Simulation summary

SCAN+rVV10 gives AuPb2Pt (R-3m) a N(E) within ~0.2 eV of EF of 0.415 states/eV per atom, a mean carrier speed at the Fermi energy of 11.03 10⁵ m/s and a total energy with respect to the P-3m1 structure of 115.6 meV atom⁻¹.
r2SCAN meta-GGA predicts that La6IrO12 (R-3) has a ΔEf of -3.19 eV atom⁻¹.